Simulation summary

At the PET-OMat-S (machine-learned potential) level, the neutral point defect As_Sc (next to 3 As and 3 Te) in rhombohedral Sc8SiAs3Te4 (space group R-3m, No. 166) (32-atom cell, from the pure elements) shows a ΔEf of 3.4 eV.

At the PBEsol level, the neutral point defect Ta_Fe in rhombohedral Ta2Fe3Co (space group R-3m, No. 166) (24-atom cell, from the pure elements) shows a ΔEf of 1.0 eV.

At the optB88-vdW level, the neutral point defect Vac_In (site 2 of 6) in triclinic In6GaSb7 (space group P1, No. 1) (28-atom cell, from the pure elements) (remark: doubtful: it includes the strain energy of another functional's geometry) shows a ΔEf of 1.7 eV.

At the r2SCAN+rVV10 level, the neutral point defect Vac_Pt in tetragonal La4PtZn3 (space group P4/mmm, No. 123) (32-atom cell, from the pure elements) shows a ΔEf of 2.4 eV.

At the AM05 level, the neutral point defect Vac_Cd (site 1 of 2) in trigonal MgCd2Zn3S6 (space group P3m1, No. 156) (48-atom cell, from the pure elements) (remark: doubtful: it includes the strain energy of another functional's geometry) shows a ΔEf of 3.7 eV.

At the r2SCAN level, the neutral point defect Vac_Ge (next to 2 S and 4 Te) in triclinic Sn3Ge3STe5 (space group P1, No. 1) (24-atom cell, from the pure elements) (remark: doubtful: it includes the strain energy of another functional's geometry) shows a ΔEf of -0.2 eV.

According to r2SCAN+rVV10, the neutral point defect Vac_Se (next to 1 Pt and 2 Te) in a sheet of PtTeSe4 (36-atom cell, from the pure elements) (remark: doubtful: it includes the strain energy of another functional's geometry) has a ΔEf of 0.5 eV.

According to rVV10, the neutral point defect Vac_Se (site 3 of 4) in orthorhombic NbWMo2Se8 (space group Imm2, No. 44) (24-atom cell, from the pure elements) has a ΔEf of 3.0 eV.

According to r2SCAN, the neutral point defect Va_Pt (next to 8 Pt and 4 Zr) in tetragonal ZrVPt6 (space group P4/mmm, No. 123) (32-atom cell, from the pure elements) has a ΔEf of 1.8 eV.

At the HSE06 level, the neutral point defect Ga_i in hexagonal Hf2GaN (space group P63/mmc, No. 194) (32-atom cell, from the pure elements) (remark: doubtful: it includes the strain energy of another functional's geometry) shows a ΔEf of 0.9 eV.

According to LDA, the neutral point defect S_i in trigonal Nb2CuCS2 (space group P3m1, No. 156) (24-atom cell, from the pure elements) has a ΔEf of 2.7 eV.

According to LDA, the neutral point defect Pt_Al in tetragonal PtAlO4 (space group I41md, No. 109) (24-atom cell, from the pure elements) (remark: doubtful: it includes the strain energy of another functional's geometry) has a ΔEf of 6.1 eV.